Calculated properties

We ran r2SCAN on Li₄Sn intermetallic in Fm3̄m and found that its density is 2.05 g/cm^3, its energy relative to competing phases is 166 meV atom⁻¹ and its atomization energy per atom is 2.14 eV atom⁻¹.
We ran r2SCAN on CaLaMn2O6 in P21/m and found that its density is 5.72 g/cm^3, its energy relative to competing phases is 0 meV atom⁻¹, its atomization energy per atom is 5.79 eV atom⁻¹ and its total DOS at the Fermi energy is 0.14 per eV per atom. When La0.5Ca0.5MnO3 (alloy, orthorhombic perovskite, Pnma) is measured, the density is 5.69 g/cm³ (powder XRD Rietveld).
We ran r2SCAN+rVV10 on the rubidium iron gold chloride Rb₂FeAuCl₆ in I4/mmm and found that its density is 4.05 g/cm^3, its energy relative to competing phases is 62 meV atom⁻¹ and its atomization energy per atom is 3.28 eV atom⁻¹.
When ScFe2Co3 in R3m is calculated with r2SCAN, the density is 7.18 g/cm^3, the energy relative to competing phases is 98 meV atom⁻¹, the atomization energy per atom is 4.74 eV atom⁻¹ and the total DOS at the Fermi energy is 0.71 per eV per atom.
We ran r2SCAN on the thorium gold silicide ThAuSi in P6̄m2 and found that its density is 11.36 g/cm^3, its energy relative to competing phases is -27 meV atom⁻¹, its atomization energy per atom is 5.51 eV atom⁻¹ and its total DOS at the Fermi energy is 0.76 per eV per atom.
We ran r2SCAN on TlPF6 in Fm-3m and found that its density is 3.33 g/cm^3, its energy relative to competing phases is 44 meV atom⁻¹ and its atomization energy per atom is 4.01 eV atom⁻¹. In experiments on TlPF6 (phase not stated), the density is 4.6 g/cm³ (298 K).
When wolframite-type iron orthoniobate is calculated with r2SCAN, the density is 5.21 g/cm^3, the energy relative to competing phases is 48 meV atom⁻¹ and the atomization energy per atom is 6.09 eV atom⁻¹.
We ran r2SCAN+rVV10 on Cs2LiBr3 in I-4m2 and found that its density is 4.19 g/cm^3, its energy relative to competing phases is 15 meV atom⁻¹ and its atomization energy per atom is 3.21 eV atom⁻¹.